Simulation summary

Calculations on the complex formed by an interstitial H atom and a missing N atom in β-Si₃N₄ (P6₃/m, hexagonal) (-2 charge state, on the nitrogen site with 3 silicon neighbors between 1.73 and 1.74 Å) with r²SCAN (remark: such values missed their lab check) yield an initial-state ΔBE(N 1s) vs. defect-free crystal (single atom at r = 3.5 Å from defect center) of -0.81 eV.

Calculations on interstitial Si in low quartz (SiO₂) (charge +1, spin 1/2, about C1 symmetry, nucleus: Si with 3 O at 1.59 to 1.62 Å and 1 Si at 2.30 Å, 2.3 Å from the atom with the most spin) with DD-PBE0 on HSE06 geometries (remark: the state is in doubt; the isotropic part lacks core polarization) yield an isotropic hyperfine interaction with the ²⁹Si nucleus of -271 MHz and an anisotropic ²⁹Si hyperfine constant b (A∥ = a + 2b) of -17.0 MHz.

Calculations on a shorted metal-ferroelectric-metal structure of Pca2_1 HfO₂(001) with N-terminated NbN(111) as top and bottom electrodes (8 cation planes thick, rock-salt NbN strained to fit the film, abrupt single-domain model, polarization counted from cubic fluorite, at the interface that the polarization points toward) with r2SCAN+rVV10 (remark: not checked against measurements; an electrode reconstructed; the film reconstructed here) yield a density of atomic contacts across the interface between film-side O and electrode-side Nb of 2.5 per nm², a closest O(film)···Nb(electrode) contact of 2.03 Å, a mean interfacial bond length between film O and electrode Nb of 2.03 Å, a density of atomic contacts across the interface between film-side Hf and electrode-side N of 15.3 per nm², a closest Hf(film)···N(electrode) contact of 2.28 Å and a mean interfacial bond length between film Hf and electrode N of 2.53 Å.

Calculations on an isolated pair of neutral Li and N atoms (lowest electronic state found, relative to the separate atoms) with scalar-relativistic Hartree-Fock (remark: not checked against measurements) yield an interatomic potential energy U(r) at r = 0.25 Å of 371.6 eV, an interatomic potential energy U(r) at r = 0.3 Å of 246.3 eV, an interatomic potential energy U(r) at r = 0.35 Å of 168.2 eV, an interatomic potential energy U(r) at r = 0.4 Å of 118.2 eV, an interatomic potential energy U(r) at r = 0.45 Å of 85.42 eV and an interatomic potential energy U(r) at r = 0.5 Å of 63.54 eV.

Calculations on nickel impurity atoms dissolved in W₂C (P3̄1m, trigonal) (chemical potentials bounded by the elemental phases or spontaneous vacancy formation, competing compounds not considered) with RPBE on r2SCAN geometries (remark: not checked against measurements) yield an activation energy for interstitial diffusion at equilibrium under W-rich conditions, referenced to the most stable site of 4.00 eV and an activation energy for interstitial diffusion at equilibrium under C-rich conditions, referenced to the most stable site of 4.05 eV.

Calculations on the gas-phase oxygen transfer MoO2(acac)2 + CO → MoO(acac)2 + CO2 (acac: acetylacetonate) with transition-state theory with Eckart tunneling on PBE0-D3(BJ)//ωB97X-D3(BJ) (remark: the same calculation in ωB97M-V missed its lab check on rates; spin-contaminated) yield a decadic logarithm of the reaction rate constant in cm³ per molecule per second at 100 °C in the high-pressure limit of -27.9, a decadic logarithm of the reaction rate constant in cm³ per molecule per second at 200 °C in the high-pressure limit of -24.9, a decadic logarithm of the reaction rate constant in cm³ per molecule per second at 300 °C in the high-pressure limit of -22.9 and a decadic logarithm of the reaction rate constant in cm³ per molecule per second at 400 °C in the high-pressure limit of -21.5.

With r²SCAN, we obtain for an O atom (bonded to 2 In and 2 Zn; 3.69 Å from the defect) at an O vacancy (charge +2; the missing O was bonded to 2 In, 1 Ga and 1 Zn; nearest metals In at 2.1 Å, In at 2.3 Å, Ga at 2.4 Å, Zn at 2.9 Å and Ga at 3.3 Å) in non-crystalline In–Ga–Zn oxide with [In]:[Ga]:[Zn] = 3:1:2 (remark: such values missed their lab check; a learned potential made the glass; includes a lasting rearrangement of the glass) a ¹⁷O quadrupolar coupling constant C_Q of 2.26 MHz and an asymmetry parameter of the nuclear quadrupole interaction of 0.38.

Calculations on an O atom (bonded to 1 In, 1 Ga and 1 Zn at 1.81 to 2.17 Å) in non-crystalline In–Ga–Zn oxide with [In]:[Ga]:[Zn] = 1:3:2 (quenched structure 7, no defects) with HSE06 on r2SCAN geometries (remark: such values missed their lab check; a learned potential made the glass) yield a ¹⁷O quadrupolar coupling constant C_Q of 4.90 MHz.

With ωB97X-D3(BJ), we obtain for gaseous IrH2(SiHCl2)(CO)3 an electric dipole moment of 4.13 D.

Calculations on the gas-phase dissociation Ru(dmpd)⁻ → Ru⁻ + dmpd (dmpd: 2,4-dimethylpentadienyl) with ωB97M-V//ωB97X-D3(BJ) (remark: not checked against measurements; an atom's spin-orbit lowering may be too small) yield an E_diss at 0 K of 2.57 eV.

With r2SCAN+rVV10, we obtain for scandium-doped wurtzite GaN (33.3% of cation sites) ((0001) film, +2% epitaxial strain, one Ga₃₂Sc₁₆N₄₈ SQS supercell) a Bader charge of Ga (average) of 1.64 e, a Bader charge of Sc (average) of 1.90 e and a Bader charge of N (average) of -1.73 e.

With transition-state theory on r2SCAN+rVV10 (no better than guessing on published processes), we obtain for the initial uptake of dicarbonyl(methylcyclopentadienyl)(nitrosyl)molybdenum with no inhibitor on TiN(111), with a full layer of O in the places of the next N, and H on one O in three versus amorphous SiO2 with 4.1 OH per nm² (precursor at 10 Pa) (remark: this method missed its lab check on sticking probabilities; first steps on ideal surfaces, not a film's selectivity; one patch of a glass that a learned potential made; the slab has a lower form; this approach missed its lab check on selectivity; uptake on oxidised TiN may be too low) a lg of the uptake rate on surface-oxidised TiN relative to that on SiO₂, at 150 °C of 0.3, a lg of the uptake rate on surface-oxidised TiN relative to that on SiO₂, at 250 °C of 0.1 and a lg of the uptake rate on surface-oxidised TiN relative to that on SiO₂, at 350 °C of 0.0.

Calculations on a Ga atom (neighbours O at 1.83, 1.84, 1.85 and 1.89 Å; nearest metal Zn at 2.98 Å; 4.67 Å from the defect) at an O vacancy (charge +1; the missing O was bonded to 1 Ga and 2 Zn; nearest metals Ga at 1.7 Å, Zn at 2.0 Å, Zn at 2.1 Å, Zn at 2.9 Å and Zn at 3.8 Å) in a-GaZnO (Ga:Zn = 1:1) with LAK on r2SCAN geometries (remark: not checked against measurements; a learned potential made the glass; the isotropic part lacks core polarization; this form is never the stable one in HSE06) yield an A_iso(⁶⁹Ga) of 36.7 MHz, a ⁶⁹Ga principal hyperfine coupling (smallest in magnitude) of 34.1 MHz, an intermediate-magnitude ⁶⁹Ga A-tensor principal component of 34.4 MHz and a ⁶⁹Ga hyperfine principal value (largest in magnitude) of 41.6 MHz.

With r²SCAN, we obtain for an O atom (bonded to 2 In and 1 Ga; 3.94 Å from the defect) at interstitial H (charge +1; as a hydroxyl; nearest metals In at 2.4 Å, In at 2.6 Å, In at 2.7 Å, Zn at 2.7 Å and In at 3.1 Å) in amorphous In-Ga-Zn oxide (In:Ga:Zn = 4:1:1) (remark: not checked against measurements; a learned potential made the glass; without the cell's charged background, about 0.2 eV higher per unit of positive charge; with the core hole its sign may differ) an O 1s binding energy shift in the initial-state approximation, relative to the O mean in the pristine film of 0.14 eV and an initial-state ΔBE(O 1s) vs. the same atom without the defect of 0.12 eV.

Calculations on rutile-phase TiO₂ with 1 substitutional Ge on the Ti sublattice per 8-formula-unit supercell (coherent (101) epitaxy on SnO₂, film symmetry P1, undistorted rutile basis, one domain at 0 K with the strain frozen) with r2SCAN+rVV10 with PBEsol's Born charges and ε∞ (remark: this method missed its lab check; the cell is polar, so this may be a frozen ferroelectric's response; r2SCAN+rVV10 missed a lab check of how strain shifts anatase's soft mode; undoped rutile TiO2 comes out much too soft) yield an induced out-of-plane polarisation at a field of 1 MV/cm, in the softer sense of 6.39 μC/cm2 and a stored energy density at an out-of-plane field of 1 MV/cm in the softer direction of 3.25 J/cm³.

With ωB97X-D3(BJ), we obtain for the reactant complex of the gas-phase oxidative addition Rh(EtCp) + NH3 → RhH(EtCp)(NH2) (on the triplet surface) an interatomic distance R(N-H) for the bond cleaved during the reaction of 1.01 Å, a Mayer bond order of the N–H bond broken in the reaction of 0.98, a r(Rh–N) for the bond made in the reaction of 2.20 Å, a Rh-N Mayer bond order (bond formed by the reaction) of 0.34, a r(Rh–H) for the bond made in the reaction of 2.70 Å and a Rh-H Mayer bond order (bond formed by the reaction) of 0.00.

With PBEsol at r2SCAN's lattice, we obtain for Al on Si's site next to interstitial Cu in diamond cubic Si (Fd-3m) (charge 0, C3v symmetry, atom: the defect's Al, with 4 Si and 1 Cu as neighbours) a highest local vibrational mode (LVM) frequency with only this atom allowed to move (64-site supercell, single-k-point sampling) of 431 cm^-1.

Calculations on thermal ALD of TiAl on Al-terminated γ-TiAl(110) from TiF4, then Al(CH3CH(CH2)CH3)3 (doses: 10 Pa for 2 s then 100 Pa for 10 s, with 5 s purges) with a mean-field microkinetic model on RPBE//rev-vdW-DF2 (worse than guessing on published processes) (remark: this model missed its lab check; saturation is unsure, as dense layers rebuild the surface; etching; that may be false, as this functional puts deposition too far uphill; the amount may depend on the film's assumed reach; etching may be this functional's error) yield a net GPC (Al, 400 °C) of -7.5 atoms/nm² and a net GPC (Ti, 400 °C) of -7.5 atoms/nm².

With CCSD(T)//ωB97X-D3(BJ), we obtain for the oxidative addition Mo(CO)₅(g) + SiH₄(g) → MoH(SiH₃)(CO)₅(g) (remark: the same calculation in ωB97M-V missed its lab check on activation energies; a far lower saddle may exist; its basis overbinds saddles with such heavy atoms, so the barrier is probably too low) a relative enthalpy ΔH of the singlet TS in step 2 of 2 at 298 K (separated reactants as zero) of 22.3 kJ/mol.

Calculations on the complex formed by a Zn-on-Ga antisite defect and a Hf-on-In substitution in InGaZnO₄ (P2/m, monoclinic) (cation-ordered phase, lowest-total-energy configuration at each defect charge) with DD-r2SCAN (remark: not checked against measurements) yield a lowest principal value of the force dipole tensor at defect charge q = 0 (positive when it dilates the crystal) of 1.2 eV, an intermediate eigenvalue of the elastic dipole tensor in charge state 0 (positive for lattice expansion) of 2.4 eV and a maximum eigenvalue of the elastic dipole tensor Pij for q = 0 (positive = expansive) of 3.1 eV.

Calculations on cyclo[CH₂CHCHCHCHCHCHCH]_ad + O_ad → cyclo[CCHCH₂CHCHCHCHCH]_ad + OH_ad on the (111) surface of Cu with harmonic transition-state theory on optB88-vdW//rev-vdW-DF2 (remark: the same calculation in rev-vdW-DF2 missed its lab check on barriers) yield a log10 of the site-normalized forward rate constant in s⁻¹ at unit coverages, 200 °C of 3.6, a log10 of the site-normalized forward rate constant in s⁻¹ at unit coverages, 300 °C of 5.2, a log10 of the site-normalized forward rate constant in s⁻¹ at unit coverages, 400 °C of 6.4 and a log10(k_rev/s⁻¹) at 300 °C, per site at unit coverages of 7.1.

Calculations on a near-interface O dangling-bond defect (O bonded to two Hf) with additional H in a-HfO₂/monolayer WSe₂ (1.0 Å into the a-HfO₂ from interface 2) with r2SCAN+rVV10 (remark: one site in one model; a lower structure may be missing; not checked against measurements) yield a binding energy (positive if bound) relative to a free H atom (Fermi level at the VBM of monolayer WSe2) of 3.74 eV, a binding energy (positive if bound) relative to a free H atom (Fermi level at mid-gap of monolayer WSe2) of 3.04 eV and a binding energy (positive if bound) relative to a free H atom (Fermi level at the CBM of monolayer WSe2) of 2.33 eV.

Calculations on a Si-on-Al substitution in GaAl₇N₈ (Cm, monoclinic) (atomically ordered alloy, substitution at the 4b Wyckoff site, 4 neighbouring N atoms, average site–N distance 1.89 Å) with HSE06 + a hydrogenic model with r2SCAN's band mass (remark: the host's gap may be too narrow; this method missed its lab check) yield an ε(1+/0) − Ev of 5.17 eV and a donor ionization energy (1+/0) of 0.06 eV.

With HSE06, we obtain for an Al atom (bonded to 4 O at 1.72 to 1.83 Å; 1.9 Å from the defect's centre; 1.8 Å into the amorphous Al2O3 from the interface) at an O vacancy (charge +2; 0.1 Å into the amorphous In3GaZn2O8 from the interface) in a stack of a-Al₂O₃/a-In₃GaZn₂O₈ stack (remark: one small model of the interface; includes a wider rearrangement of the stack; atoms move off their sites) a ground-state Al partial charge from intrinsic atomic orbitals of 1.34 e.

With r2SCAN + Boltzmann transport with a constant relaxation time, we obtain for CdPd₃O₄ (Pm3̄n, cubic) (DFT-r2SCAN optimised crystal structure) (remark: this method missed its lab check on Hall coefficients for a constant mean free path; it has a gap, or nearly one, in some functional, so may be no metal; the mean Hall coefficient's sign depends on the scattering that is assumed) a weak-field ordinary Hall coefficient at 295 K of 15.1 ×10⁻¹⁰ m³/C.

Calculations on a Cu-on-In substitution in bixbyite In₂O₃ (charge +1, spin 3/2, on the In site with 6 O at a mean 2.18 Å, about C1 symmetry, nucleus: In with 6 O at 2.11 to 2.26 Å, 3.97 Å from the atom with the most spin) with DD-PBE0 on HSE06 geometries (remark: the ground state is unsure) yield a quadrupolar coupling constant CQ of ¹¹⁵In of -134 MHz and a spin density integrated over the atom's Voronoi cell of -0.007 electrons.

Calculations on Pca2₁ ZrO₂ with 3.12% Mg on cation sites, compensated by vacancies on 1.56% of O sites (coherently strained (001) film, 0% biaxial, disorder represented by one Zr₃₁MgO₆₃ quasirandom cell, single ferroelectric domain, 1-axis long, 3-axis parallel to the fluorite-referenced polarization) with r2SCAN+rVV10 (remark: not checked against measurements) yield an elastic stiffness constant C44 of 81 GPa, an elastic stiffness constant C55 of 80 GPa and an elastic stiffness constant C66 of 115 GPa.

Calculations on ferroelectric Pca21-phase Hf₀.₇₅Zr₀.₂₅O₂ with uncompensated V_O (1.56% of O sites) (stress-free, one Hf₂₄Zr₈O₆₃ SQS, monodomain, 1 = long axis, 3 = polarization direction with fluorite as the nonpolar reference) with LDA (remark: not checked against measurements) yield an elastic stiffness constant C44 of 93 GPa, an elastic stiffness constant C55 of 99 GPa and an elastic stiffness constant C66 of 141 GPa.

With LDA on rescaled PBEsol geometries, we obtain for the (320) face of MoSi₂ (C11b structure, unreconstructed, vicinal to (110)) (remark: not checked against measurements) an electron work function of 4.64 eV.

With HSE06-D3//r2SCAN+rVV10, we obtain for BuSH adsorbed on fluorinated monoclinic HfO2(-111), with 18.3 F per nm² (molecularly adsorbed at 0.76 per nm²) (remark: not checked against measurements; the surface is metastable, as it has a lower form; a bond of the surface opens) a binding energy to the surface (negative if bound) of -1.14 eV.

Calculations on a freestanding 1.11-nm-thick (111)-oriented thin film of Ir (Fm3̄m, cubic) (5 atomic layers thick, top surface covered by an ordered nitrogen overlayer at 7.8 atoms nm⁻²) with RPBE on rescaled r2SCAN geometries yield a DOS at EF per conductor atom of 1.24 states/(eV atom).

Calculations on an interstitial C atom in VSi₂ (P6₂22, hexagonal) with PBEsol (remark: not checked against measurements) yield a defect formation energy relative to the lowest-energy C site at the V-rich limit where a native defect becomes spontaneous of 0.45 eV, a defect formation energy relative to the lowest-energy C site at the Si-rich limit where a native defect becomes spontaneous of 0.10 eV and a formation energy relative to the most stable C site, at the midpoint of the chemical potential range of 0.00 eV.